The (11-20) surface of Sc6BiO12 [R-3] (9.4 Å film) was studied in DFT (PBEsol), where its vacuum work function equals 5.62 eV.

Within PBEsol+SOC, the (100) face of Mg4NiO5 [C2/m] (slab thickness = 4.3 Å) is found to have a vacuum work function of 4.30 eV.